Computed values

[PBEsol] β-Hg (I4/mmm), (110) surface, 13.4 Å film: mean nearest-neighbour (NN) spacing = 3.155 angstrom, slab thickness d between the centres of the outermost atoms = 10.88 angstrom, minimum interatomic distance = 3.155 angstrom
[PBEsol] Cd3F2Br4(100) (I4/mmm), 11.9-Å-thick slab: mean nearest-neighbour (NN) spacing = 2.398 angstrom, slab thickness d between the centres of the outermost atoms = 11.64 angstrom, minimum interatomic distance = 2.031 angstrom
[PBE] CrGeTe2, (10-10) film, approximately 11 Å thick, indexed in the ordered unit cell, with S on the outermost Te sites: mean nearest-neighbour (NN) spacing = 2.609 angstrom, height difference Δz between the highest and lowest atoms = 8.853 angstrom, shortest interatomic distance between a substituted site and the remainder of the film = 2.316 angstrom
[PBEsol] InGaAsBi(11-20) (R3m), 11.0-Å-thick slab: mean nearest-neighbour (NN) spacing = 2.560 angstrom, slab thickness d between the centres of the outermost atoms = 9.509 angstrom, minimum interatomic distance = 2.414 angstrom